DFT results

| crystal | case | method | remark | A$_{iso}$(⁶⁹Ga) [MHz] | axial hyperfine coupling constant b of ⁶⁹Ga (with A∥ = a + 2b) [MHz] |
|---|---|---|---|---|---|
| wurtzite gallium nitride | Mg–Ca defect pair (Mg$_\text{Ga}$–Ca$_\text{Ga}$), charge 0, spin 1, about C1 symmetry, nucleus: Ga with 4 N at 1.93 to 1.94 Å, 1.93 Å from the atom with the most spin | HSE06 | the isotropic part lacks core polarization | -50.5 | 0.63 |